Computed values

H1 La1 Se1 [P6$_{3}$/mmc, hexagonal]
functional: DFT-HSE06
calculated energy gap: 2.92 eV

Al2 La5 Rh3 [I2$_{1}$3, cubic]
functional: DFT-r2SCAN
C$_{11}$: 104 GPa
C$_{12}$: 49.4 GPa
C$_{44}$: 14.0 GPa

Cr1 Mo4 [I4/m, tetragonal]
functional: DFT-r2SCAN
log-log slope of magnetic moment versus volume: 6.45
K: 224 GPa

Al2 Hf2 Zr1 [P4/mbm, tetragonal]
functional: DFT-r2SCAN
ΔH$_{f}$: -0.38 eV/atom

diamond-cubic Ge [Fd-3m]
functional: DFT-r2SCAN
m*$_{DOS}$ (electrons): 0.097 m0
effective density of states for electrons at T = 300 K: 7.5e+17 per cm³
CB1–CB2 separation: 2.23 eV
effective mass (holes): 0.22 m0
density of states effective mass of holes: 0.79 m0
N$_{v}$ at 300 K: 1.8e+19 per cm³
expt.: hole mass = 0.3 m_e (diamond, 300 K)

K1 O2 Y1 [R$\bar{3}$m, rhombohedral]
functional: DFT-r2SCAN
in-plane (ab) hole effective mass: 1.7 m0
m$_{h}$* along c: 6.5 m0

palladium diselenide [P2$_{1}$/c, monoclinic]
functional: DFT-HSE06
calculated lowest direct bandgap: 1.28 eV
calculated E$_{gap}$ with SO coupling: 1.04 eV
expt.: PdSe2 (Pbca): band gap = 0.4 eV (thermal gap)

Al3 Ni1 Y1 [Pnma, orthorhombic]
functional: DFT-r2SCAN
g(E$_{F}$): 0.37 per eV per atom

Hf3 S2 Te4 [P3m1, trigonal]
functional: r2SCAN+rVV10
5d-projected electron count per Hf site in the occupied bands: 2.8
5s-projected electron count per Te site in the occupied bands: 1.8
E$_{F}$-referenced center of mass of the occupied Te 5s partial DOS: -11.37 eV
5p-projected electron count per Te site in the occupied bands: 4.3
E$_{F}$-referenced center of mass of the occupied Te 5p partial DOS: -2.90 eV
3p-projected electron count per S site in the occupied bands: 4.6

Cr1 Cu4 Sn1 [F$\bar{4}$3m, cubic]
functional: DFT-r2SCAN
g(E$_{F}$): 0.29 per eV per atom

C$_{6}$H$_{12}$O$_{12}$·2H$_{2}$O [P$\bar{1}$, triclinic]
functional: r2SCAN+rVV10
effective hole mass along a direction tilted 13° from the c axis: 1.2 m0
effective mass of holes at 2° to the a-axis: 2.1 m0
effective mass of holes at 7° to the ac-plane normal: 3.9 m0

C1 N2 Ti6 [P4$_{2}$/mnm, tetragonal]
functional: DFT-r2SCAN
modulus of rigidity: 131 GPa
Young modulus: 324 GPa
Poisson's ratio ν: 0.24
volumetric mass density: 4.82 g cm⁻³
K: 209 GPa
elastic anisotropy (universal index): 0.31

Cs2 Si1 Te4 [C2/m, monoclinic]
functional: DFT-HSE06
calculated energy gap: 1.98 eV

cubic perovskite potassium magnesium trichloride
functional: DFT-r2SCAN
hull distance: 21 meV atom⁻¹
cohesive energy of the solid: 3.49 eV/atom
volumetric mass density: 2.30 g cm⁻³
expt.: KMgCl3 (phase not stated): density = 2.2 g/cm³

Ca2 Te6 Tl3 U1 [C2/m, monoclinic]
functional: r2SCAN+rVV10
mean net atomic charge of Tl from Bader analysis: 0.49 e
mean net atomic charge of Ca from Bader analysis: 1.46 e
mean net atomic charge of U from Bader analysis: 1.75 e
mean net atomic charge of Te from Bader analysis: -1.02 e

NiAuF5 [C2/c]
functional: r2SCAN+U
mean net atomic charge of Ni from Bader analysis: 1.53 e
mean net atomic charge of Au from Bader analysis: 1.57 e
mean net atomic charge of F from Bader analysis: -0.62 e